Calculated properties

subsurface interstitial S under the Al-terminated γ-TiAl(110) surface, indices of the four-atom cell, 1.5 S atoms/nm², most stable site up to 2.15 Å deep / RPBE on rescaled rev-vdW-DF2 geometries (remark: the same calculation in rev-vdW-DF2 missed its lab check on pure metals; metastable, as a structure with a displaced host atom lies lower) / ΔE_abs of S vs. gas-phase H2S − H2 (negative = exothermic): 0.52 eV / ΔE vs. S(ads): 2.32 eV
bimolecular gas-phase exchange Al(CH3)2Cl + SnCl4 → Al(CH3)Cl2 + Sn(CH3)Cl3 / transition-state theory with Eckart tunneling on PBE0-D3(BJ)//ωB97X-D3(BJ) (remark: not checked against measurements; overstated, as the saddle lies below the reactants) / log10 of the high-pressure-limit rate constant (cm³ molecule⁻¹ s⁻¹) at 100 °C: -14.6 / log10 of the high-pressure-limit rate constant (cm³ molecule⁻¹ s⁻¹) at 200 °C: -14.7 / log10 of the high-pressure-limit rate constant (cm³ molecule⁻¹ s⁻¹) at 300 °C: -14.8 / log10 of the high-pressure-limit rate constant (cm³ molecule⁻¹ s⁻¹) at 400 °C: -14.8